Simulation summary

## FeRe2N3 [P4/mmm, no. 123]
r2SCAN results
net magnetization: 0.00 μB/atom

## Al2CO (aluminium monoxycarbide) [I-42d, no. 122]
r2SCAN results
net magnetization: 0.00 μB/atom